DFT results

formula & space group & system & theory & remark & result \\
\hline
InGaZnO4 & P2/m & Os on Ga's site, Ga and Zn ordered in rows, charge +3, spin 1, about Cs symmetry, nucleus: Ga with 4 O at 1.83 to 1.93 Å, 3.28 Å from the atom with the most spin & HSE06 & the isotropic part lacks core polarization & isotropic ⁶⁹Ga hyperfine coupling a 14.8 MHz; axial ⁶⁹Ga hyperfine coupling b (A∥ = a + 2b) 1.59 MHz \\
reaction Mo(N(CH3)2)4* + O* → Mo(CH3NCH2)(N(CH3)2)3* + OH* on Mo(110) precovered with 4.6 O per nm² & - & 1.75 nm² surface supercell & rev-vdW-DF2 & - & C-H distance in the transition state (breaking bond) 1.49 Å; H-O distance in the transition state (forming bond) 1.19 Å; magnitude of the transition state's imaginary frequency (rigid slab) 1214 cm-1; net Bader charge on the adsorbate in the transition state -1.29 e; zero-point correction to the forward barrier -0.12 eV \\
an O vacancy with added H near the interface of amorphous Al2O3 on amorphous InGaZnO4 & - & 2.0 Å into the amorphous Al2O3 from interface 1 & HISS & one site in one model; a metastable level in HSE06; the passivant doesn't stay bonded at the defect; its depth differs with its charge; the same calculation in HSE06 missed its lab check & transition level above valence band of amorphous InGaZnO4 (+2/+1) 2.37 eV \\
the gas-phase dissociation SiMe2(NH2) → SiMe2 + NH2 & - & - & ωB97M-V//ωB97X-D3(BJ) & not checked against measurements & bond dissociation energy at 0 K 3.33 eV \\
gas-phase conversion of RhCl(PF3)2 to Rh(NH2NH)(PF3)2 via protonolysis by N2H4 with release of HCl & - & - & ωB97X-D3(BJ) & - & Rh-Cl distance (reacting bond in the first reactant) 2.26 Å; Rh-Cl Mayer bond order (reacting bond in the first reactant) 0.86; Hirshfeld charge on the Rh in the first reactant 0.13 e; H-N distance (reacting bond in the second reactant) 1.02 Å; H-N Mayer bond order (reacting bond in the second reactant) 0.99 \\
the reaction CH3C* → CH2C* + H* on Pt(111) & - & - & rev-vdW-DF2 & not checked against measurements & reaction energy (each species adsorbed separately) 0.35 eV \\
unsupported (011) thin film of polar orthorhombic HfO2 (space group Pmn21) with a thickness of 5 metal-atom layers & - & indexed with a = 3.4 Å, b = 5.1 Å, c = 3.8 Å, no adsorbates, positive and negative faces defined by the polarization of the unrelaxed slab & LDA on r2SCAN+rVV10 geometries & not checked against measurements & energy of the crystal that it was cut from relative to the bulk monoclinic (P21/c) phase 101.0 meV per cation \\
amorphous In-Zn oxide (In:Zn = 1:1) & - & O atom (bonded to 3 In and 1 Zn; 2.79 Å from the defect) at an O vacancy (charge +2; the missing O was bonded to 4 In; nearest metals In at 2.3 Å, In at 2.3 Å, In at 2.3 Å, In at 2.5 Å and In at 3.3 Å) & r²SCAN & not checked against measurements; a learned potential made the glass; the structure isn't a minimum in HSE06; includes a lasting rearrangement of the glass; without the cell's charged background, about 0.2 eV higher per unit of positive charge; with the core hole its sign may differ & initial-state O 1s binding-energy shift (relative to its element's mean in the defect-free film) 0.18 eV; initial-state O 1s binding-energy shift (relative to the same atom without the defect) 0.46 eV \\
amorphous In-Zn-O with In:Zn = 1:5 & - & O atom (bonded to 1 In and 3 Zn; 3.22 Å from the defect) at an O vacancy holding one H (charge -1; as H on metal; the missing O was bonded to 3 In; nearest metals In at 2.1 Å, In at 2.1 Å, In at 2.3 Å, In at 3.5 Å and Zn at 3.5 Å) & HSE06 on r2SCAN geometries & such values missed their lab check; a learned potential made the glass; it may ionize in a larger cell; metals trap two of the electrons, and in HSE06 such forms are almost never as stable as charge +1 & quadrupole coupling C_Q of ¹⁷O 2.86 MHz \\
amorphous SiO2 with a surface OH density of 4.1 nm⁻² & - & band of the Si-O stretch of OH bonded to Si (mixed with the motion of the slab's own bonds; symmetric Si-O stretch of OH bonded to Si; 4 modes per cell) at the reacting site before the step O-H* + HfCl4 → O-HfCl3* + HCl, 1.5 nm² supercell & PBEsol & not checked against measurements; one small patch, and a learned potential made the glass & infrared intensity (per cell, field normal to the surface) 210 km/mol \\
m-ZrO2 & - & Te on the O site, energetically preferred configuration in each charge state & r²SCAN & the supercell may bias an open shell's anisotropy; not checked against measurements & slope of the formation energy with tensile biaxial strain in the (001) plane (charge -1, Fermi level at the valence band top) -469 meV/%; slope of the formation energy with tensile strain under uniaxial stress along [100] (charge -1, Fermi level at the valence band top) -105 meV/% \\
dissociative attachment process e + WCl5(NH2) → Cl⁻ + WCl4(NH2) in the gas phase & - & - & r2SCAN-D4//ωB97X-D3(BJ) & not checked against measurements & thermochemical threshold energy at 0 K -1.37 eV \\
the reaction CHCC* → CHC* + C* on Si-terminated PtSi(011) (axes b < a < c) & - & - & harmonic transition-state theory on rev-vdW-DF2 & this method missed its lab check on barriers; the surface itself rearranges & log10 of the forward rate constant in s⁻¹ (200 °C) -13.4; log10 of the forward rate constant in s⁻¹ (300 °C) -8.9; log10 of the forward rate constant in s⁻¹ (400 °C) -5.7; log10 of the backward rate constant in s⁻¹ (300 °C, per site at unit coverages) 2.1 \\
CH2C(O)O + O → CHC(O)O + OH reaction with all species adsorbed on Ru(10-15) & - & - & harmonic transition-state theory on rev-vdW-DF2 & this method missed its lab check on barriers & log10 of the forward rate constant in s⁻¹ (200 °C, per site at unit coverages) -1.3; log10 of the forward rate constant in s⁻¹ (300 °C, per site at unit coverages) 1.2; log10 of the forward rate constant in s⁻¹ (400 °C, per site at unit coverages) 3.0; log10 of the backward rate constant in s⁻¹ (300 °C, per site at unit coverages) 3.7 \\
OH⁻-induced splitting of the Ge–N bond in the oxidized germanium nitride surface model Ge(OH)3-NH2 under aqueous conditions & - & explicit solvation by 3 further H2O, 1 mol dm⁻³ etchant, by an associative mechanism & LC-ωPBE-D3(BJ)/SMD//B3LYP-D4 & this method missed its lab check & Gibbs energy of the reactant complex relative to the separated reactants (25 °C) 5.8 kJ/mol; Gibbs energy of the first transition state relative to the separated reactants (Ge-O forms and H transfer, 25 °C) 33.8 kJ/mol; Gibbs energy of the first intermediate relative to the separated reactants (adduct, 25 °C) 2.1 kJ/mol; Gibbs energy of the second transition state relative to the separated reactants (H transfer, 25 °C) 19.7 kJ/mol; Gibbs energy of the second intermediate relative to the separated reactants (adduct, 25 °C) 5.5 kJ/mol; Gibbs energy of the third transition state relative to the separated reactants (H transfer, 25 °C) 4.3 kJ/mol \\
the Σ3 (44-5)/(-2-27)[1-10] asymmetric tilt grain boundary in CsCl-type IrAl & - & - & r²SCAN & - & shortest Al-Al distance 2.63 Å; shortest Al-Ir distance 2.47 Å; shortest Ir-Ir distance 2.70 Å \\
wurtzite-type AlN with lanthanum on 25% of the cation sites, segregated to every second (0001) plane & - & unstrained Al36La12N48 supercell & LDA & - & longitudinal sound speed along c at open circuit 7.78 km/s \\
amorphous Ga-Zn-O with Ga:Zn = 1:1 & - & Ga atom (neighbours O at 1.83, 1.88 and 1.90 Å; H at 1.61 Å; nearest metal Zn at 2.86 Å; 1.61 Å from the defect) at an O vacancy holding one H (charge 0; as H on metal; the missing O was bonded to 2 Ga and 2 Zn; nearest metals Ga at 1.8 Å, Ga at 1.8 Å, Zn at 2.3 Å, Zn at 2.3 Å and Zn at 3.5 Å) & r²SCAN & a learned potential made the glass; this form is never the stable one in HSE06 & net s spin on the atom (in its PAW sphere) -0.001 electrons; net p spin on the atom (in its PAW sphere) 0.008 electrons; net d spin on the atom (in its PAW sphere) 0.005 electrons \\
Ni_3 on θ-TaN(0001) terminated by 1 ML NH at the next N sites & - & most stable isomer not lying flat on the surface & PBEsol & an idealized termination & shortest Ni-Ni distance within the cluster 2.28 Å; shortest distance to a surface N atom 1.87 Å; net Bader charge on the cluster 0.54 e; net Hirshfeld spin moment on the cluster 2.1 μB; adhesion energy against the free cluster frozen in this shape (positive if bound) 4.06 eV \\
wurtzite GaN with 50% Sc on the cation sublattice & - & (0001) film, +1% biaxial strain, one Ga24Sc24N48 SQS, lowest-barrier unconstrained switching path found, 48 f.u. & r²SCAN & not checked against measurements & switching barrier 55.0 meV per formula unit \\
AlMe3 on H-terminated Si(100)-(2×1) with one H per dimer atom & - & molecular adsorbate, areal density 0.85 nm⁻² & HSE06-D3//r2SCAN+rVV10 & not checked against measurements & adsorption energy (against half a free Al2Me6 molecule) -0.11 eV \\
V_O near the interface of amorphous HfO2 deposited on monolayer MoS2 & - & z = 1.1 Å into amorphous HfO2, with z = 0 at interface 1 & HISS & one site in one model; shallow levels aren't counted; the defect moves or rebonds away from this site; a lower structure may be missing & stable charge across the gap of monolayer MoS2 2 e \\
aqueous reaction of OH⁻ and N(CH3)4⁺ with Si(NHSiH3)2(OH)-NHSiH3 (a model cluster for Si3N4) that breaks the Si–N bond & - & reactants plus 3 explicit H2O, preformed etchant complex conc. 1 M, associative mechanism & LC-ωPBE-D3(BJ)/SMD//B3LYP-D4 & this method missed its lab check; ωB97M-V's Si-N barriers are far below those from measured etch rates & Gibbs energy barrier at 25 °C (largest rise from the reactants or any minimum reached first) 60.6 kJ/mol; log10 of the Eyring rate per bond in s⁻¹ (25 °C, 1 mol/L of preassociated etchant) 2.2 \\
Mg-doped tetragonal (P42/nmc) Hf0.5Zr0.5O2 with Mg on 3.12% of cation sites and compensating vacancies on 1.56% of O sites & - & in-plane lattice fixed to the polar phase's (111) plane at 0% biaxial strain, most stable orientation of this phase, one Zr16Hf15MgO63 special quasirandom structure & r2SCAN+rVV10 & not checked against measurements & shortest edge of the pseudocubic cell 5.062 Å; middle edge of the pseudocubic cell 5.065 Å; longest edge of the pseudocubic cell 5.181 Å \\